Computed values

Y3C2 (R-3m, no. 166), +1.6% biaxial strain in the (11-20) plane by r²SCAN → lattice constant a 3.671 Å, lattice constant c 28.65 Å, density 4.378 g/cm³, mean distance to the nearest neighbour 2.436 Å, shortest distance from C to its first shell of neighbours 2.387 Å, longest distance from C to its first shell of neighbours 2.680 Å
CdMg4S2Se3 (Imm2, no. 44) by HSE06 → theoretical band gap 3.11 eV
In4Ga4Se7Te (P3m1, no. 156) by rev-vdW-DF2 → lattice constant a 3.962 Å, lattice constant c 33.03 Å, density 5.245 g/cm³, mean distance to the nearest neighbour 2.605 Å
NaAgTa2N4 (P1, no. 1) by SCAN → theoretical band gap 1.92 eV
Zr2N2O (I4/mmm, no. 139), +3% biaxial strain in the (100) plane by GLLB-SC (remark: doubtful) → hole mass (harmonic mean over directions) 0.683 m_e
AgCu2In5 (Cm, no. 8), -2.4% biaxial strain in the (001) plane, other dimensions held by LDA (remark: doubtful: the k-mesh, or the interpolation on it, may be too coarse) → density of states within about 0.2 eV of the Fermi level 0.322 states/eV per atom
V3Pd7 (C2/m, no. 12), spins ferromagnetic by r²SCAN → lattice constant a 13.99 Å, lattice constant b 3.899 Å, lattice constant c 5.477 Å, density 10.19 g/cm³, mean distance to the nearest neighbour 2.699 Å, β of the conventional cell 101.8 °
alpha-CO, at 1.5 GPa by DD-RSH-CAM → theoretical smallest direct gap 11.87 eV